DFT results

Crystal	Symmetry	System	Functional	Work function Φ [eV]	experimental value
BaMg₅Au₂ intermetallic	No. 71	(001) slab	r2SCAN	2.60	-
Y₅Au₂ intermetallic	No. 15	(110) slab	r2SCAN	3.01	-
Fe₂Ni₅Ga intermetallic	No. 69	(012) slab	r2SCAN	4.90	-
Ac2 Ge2 Te1(011̄8)	No. 166	-	r2SCAN+D4	3.28	-
molybdenum aluminum silicide (MoAlSi)	No. 153	(112̄2) slab	r2SCAN	4.54	-
ErNi2Ge2	I4/mmm	(103) surface, no spin	r2SCAN	4.29	-
PaZnGa intermetallic	No. 194	(101̄2) slab	r2SCAN	3.69	-
Fe3Co4Ge	R-3m	(01-15) surface	r2SCAN	4.25	-
Sr2CaSi2N2	P21/m	(011) surface	r2SCAN	2.36	-
CsCl-type ScAl(211)	-	-	r2SCAN	3.46	-
yttrium boride (YB₄)	No. 127	(201) slab	r2SCAN	3.63	YB4 (phase not stated): work function 3.45 eV (1890 K, effective work function, approximate, thermionic emission)
Li2Pt2Sn	P-1	(101) surface	r2SCAN+rVV10	3.79	-